Computed values

crystal & system & method & hydrogen–chlorine distance for the bond that the reaction forms [Å] & Mayer bond order of the new H–Cl bond made by the reaction \\
\hline
entrance-channel complex of the gas-phase RuCl4 + HCOOH → Ru(HCOO)Cl3 + HCl protolysis & spin multiplicity 1 & ωB97X-D3(BJ) & 2.23 & 0.09 \\